Simulation summary

We ran r²SCAN+rVV10 on SiMe3(NMe2) adsorbed on β-Si3N4(0001) with 6.0 Cl and 6.0 NH per nm² (undissociated, 0.67 molecules/nm²) and found that its shortest nonbonded distance from N of the adsorbed species to Cl of the substrate surface is 3.10 Å.